corundum (Al₂O₃), Ga incorporated on the Al sublattice paired with Cl incorporated on the O sublattice (Ga(Al)–Cl(O)), charge +2, spin 1/2, about C1 symmetry, nucleus: Al with 6 O at 1.83 to 1.98 Å, 1.94 Å from the atom with the most spin by DD-PBE0 on HSE06 geometries (remark: the isotropic part lacks core polarization) → ²⁷Al isotropic hyperfine coupling constant -13.7 MHz, ²⁷Al anisotropic hyperfine constant b (A∥ = a + 2b) 0.85 MHz
F-covered diamond(111) at 1 monolayer (F : top C = 1:1), etch step (*C)3CF + HF(g) → (*C)2CF2 + *CH (HF breaking the C-C back bond), 0.88 nm² cell by transition-state theory on r2SCAN+rVV10 (remark: this method missed its lab check on barriers) → decadic logarithm of the barrier-crossing frequency per vacant site in s⁻¹ from the gas at 1 Torr and 25 °C -162.3, decadic logarithm of the barrier-crossing frequency per vacant site in s⁻¹ from the gas at 1 Torr and 250 °C -91.6, decadic logarithm of the barrier-crossing frequency per vacant site in s⁻¹ from the gas at 1 Torr and 600 °C -54.0, log10 of the rate constant in s⁻¹ for reaction from the adsorbed state at 25 °C -155.8